Simulation summary

Formula	Symmetry	Case	Method	Result
AsGaPoZn	P6<sub>3</sub>mc, no. 186	-	DFT (r2SCAN)	shear modulus 29 GPa; Young's modulus 74 GPa
In<sub>2</sub>NbO<sub>3</sub>	P2<sub>1</sub>/c, no. 14	-	DFT (r2SCAN)	formation energy -1.93 eV per atom
MoRh<sub>8</sub>	C2/m, no. 12	-	DFT (r2SCAN)	K<sub>0</sub> 283 GPa
MgP<sub>2</sub>Sr<sub>2</sub>	Cmc2<sub>1</sub>, no. 36	-	r2SCAN+rVV10	formation energy -1.24 eV per atom
NiO<sub>5</sub>SiTi	C2/m, no. 12	-	r2SCAN+U	D<sub>calc</sub> 4.07 g/cm3; ΔE vs. competing phases 189 meV/atom
CoNiS<sub>4</sub>Sn	Pnma, no. 62	-	r2SCAN+rVV10	magnetization M 0.00 μB/atom
Au<sub>5</sub>FGe<sub>3</sub>	P1, no. 1	-	DFT (r2SCAN)	V/N 19.0 A^3/atom
TaNb3Mn8Sn4	Pm-3m	double counting: fixed, bands: r2scan, kelvin: 600	r2SCAN+DMFT at 600 K with a fixed double counting, paramagnetic	band gap of the paramagnetic state from DMFT 0.0 eV; max. long-lived local moment m<sub>z</sub> (DMFT, PM phase) 0.91 μ_B; largest single-axis instantaneous local moment from dynamical mean-field theory 2.18 μ_B
LaNiB	P4/nmm	-	DFT (r2SCAN)	formation energy -0.38 eV per atom
As<sub>2</sub>Be<sub>2</sub>Mn<sub>2</sub>Te<sub>10</sub>Zn<sub>9</sub>	P3m1, no. 156	-	r2SCAN+rVV10	formation energy -0.45 eV per atom
AlHf<sub>2</sub>Mn<sub>3</sub>	P6<sub>3</sub>/mmc, no. 194	-	DFT (r2SCAN)	shear modulus 89 GPa; Young's modulus 204 GPa
Mo<sub>2</sub>Ni<sub>3</sub>Si<sub>3</sub>Tc	Pnma, no. 62	-	DFT (r2SCAN)	K<sub>0</sub> 248 GPa
BaFe<sub>2</sub>O<sub>4</sub>	I4<sub>1</sub>/a, no. 88	-	DFT (r2SCAN)	formation energy -1.97 eV per atom
Ba<sub>3</sub>O<sub>5</sub>Zn<sub>2</sub>	Fmm2, no. 42	-	DFT (r2SCAN)	V/N 17.7 A^3/atom
T′-La2CuO4	I4/mmm	(103) surface	DFT (r2SCAN)	surface energy σ 0.89 J m⁻²
La<sub>2</sub>O<sub>5</sub>Sr<sub>2</sub>	P2<sub>1</sub>/m, no. 11	-	DFT (r2SCAN)	formation energy -3.33 eV per atom